According to ωB97M-V/C-PCM//B3LYP-D4, the aqueous cleavage of the Si-Si bond of SiH2(SiH3)-SiH3 (a cluster model of silicon) by water (helped by ethylenediamine) (3 further explicit waters, etchant at 1 mol/L, associative path) (remark: this method missed its lab check) has a relative Gibbs energy of the pre-reactive complex (25 °C, separated reactants as zero) of 30.9 kJ mol⁻¹, a Gibbs free energy of the first transition state (Si-O bond formation and H transfer) relative to the separated reactants at 25 °C of 68.5 kJ mol⁻¹, a relative Gibbs energy of intermediate 1 (adduct, 25 °C, separated reactants = 0) of 59.1 kJ mol⁻¹, a free energy of the second transition state (Si–Si bond breaking) with respect to the isolated reactants at 25 °C of 74.6 kJ mol⁻¹, a G(INT2) − G(separated reactants) at 25 °C (bond broken, new group on the center) of 63.3 kJ mol⁻¹ and a ΔG(INT3) vs. separated reactants (bond broken, new group on the center, 25 °C) of 68.3 kJ mol⁻¹.

According to PBE0-D3(BJ)/SMD//B3LYP-D4, the aqueous oxidation of the Si-Si bond of SiH2(OH)-Si(SiH3)2GeH3 (a cluster model of SiGe) by H2O2 (3 further explicit waters, etchant at 1 mol/L, multistep oxidation) (remark: this method missed its lab check) has a relative Gibbs energy of the pre-reactive complex (25 °C, separated reactants as zero) of 16.3 kJ mol⁻¹, a relative Gibbs energy of intermediate 1 (adduct, 25 °C, separated reactants = 0) of 72.5 kJ mol⁻¹, a second-intermediate free energy referenced to the free reactants (adduct, 25 °C) of 49.7 kJ mol⁻¹, a Gibbs energy of the third transition state relative to the separated reactants (Si-O forms, Si-Si breaks, O-O breaks and H transfer, 25 °C) of 70.2 kJ/mol and a ΔG of the product complex vs. separated reactants (25 °C) of -457.4 kJ mol⁻¹.